First-principles data

Formula & System & Method & Remark & Result \\
\hline
4H-SiC(0001) surface with one OH bonded to each topmost Si atom & C atom (bonded to 3 H and C; one of 2 alike) of intact adsorbed AlMe2(OiPr), surface coverage 1.02 nm⁻² & r2SCAN ΔSCF on r2SCAN+rVV10 geometries & its lab check passed, but had no case like this; an idealized termination & core-level C 1s binding energy (from the vacuum level of the adsorbate-free surface, calibrated to one measured line) 289.46 eV; core-level C 1s binding-energy shift (relative to the substrate's own line) 1.81 eV; initial-state part of the C 1s shift (relative to the substrate's own line) -0.27 eV; final-state (screening) part of the C 1s shift (relative to the substrate's own line) 2.08 eV \\
InGaAs$_2$ & Ga PKA, CuAu-type ordered zincblende, As_4 first-neighbour shell, 144 atoms, T = 0 K, direction [-0.61 -1 0.69] at 12° to the closest bond, passing 0.5 Å from the As atom 2.4 Å ahead, one MD run with a 15.7 eV recoil & r2SCAN molecular dynamics & - & kinetic energy of the struck atom (at 58.98 fs) 0.58 eV; kinetic energy of the struck atom (at 87.72 fs) 0.43 eV; kinetic energy of the struck atom (at 132.87 fs) 0.20 eV; kinetic energy of the struck atom (at 192.89 fs) 0.08 eV; kinetic energy of the struck atom (at 290.39 fs) 0.60 eV; kinetic energy of the struck atom (at 440.39 fs) 0.09 eV \\
fluorinated monoclinic ZrO2(-111), with 18.0 F per nm² & reaction Zr(CH3COO)* + 3 F* → Zr vacancy + ZrF3(CH3COO)(g) at a top Zr atom (originally bonded to 6 F; already out on the surface, 6.4 Å from its lattice site), in a rebuilt form of the surface, 1.33 nm² cell & RPBE//r2SCAN+rVV10 & not checked against measurements; the surface has many rebuilt forms, and lower ones may exist; the surface is metastable, as it has a lower form & desorption energy of the etch product 0.60 eV \\
amorphous In-Ga-Zn oxide (In:Ga:Zn = 3:1:1) & O atom (bonded to 1 In, 1 Ga and 1 Zn; 2.90 Å from the defect) at interstitial H (charge -1; as a hydroxyl; nearest metals Zn at 2.6 Å, In at 2.9 Å, In at 2.9 Å, Ga at 3.0 Å and In at 3.1 Å) & LAK on r2SCAN geometries & such values missed their lab check; a learned potential made the glass; it may ionize in a larger cell; metals trap two of the electrons, and in HSE06 such forms are almost never as stable as charge +1 & quadrupole coupling C_Q of ¹⁷O 2.87 MHz \\